Calculated properties

Task: estimate the DFT-LDA result for WOs2Ni (space group P4/mmm, No. 123).
Answer: DOS within ~0.2 eV of E_F 0.487 states/eV per atom and average electron speed at the Fermi level 5.500 10⁵ m/s

Task: estimate the r²SCAN result for Nb5W2 (space group R-3m, No. 166).
Answer: DOS within ~0.2 eV of E_F 0.964 states/eV per atom

Task: estimate the HSE result for Y3Ir2AgIn3 (space group P-62m, No. 189).
Answer: DOS within ~0.2 eV of E_F 0.477 states/eV per atom

Q: What does r²SCAN-L give for CaZnBiSb (space group I4/mmm, No. 139) ((100) biaxial strain, ε = +1%)?
A: The DOS within ~0.2 eV of E_F is 0.143 states/eV per atom.